Crystal	Symmetry	Case	Method	Result
LiO6RuY2	P21/c	-	optB88-vdW	magnetic moment 0.30 μB/atom
KNbS3	Amm2	-3.6% uniaxial strain along [001]	PBEsol	mean transverse strain ε_trans 1.052 %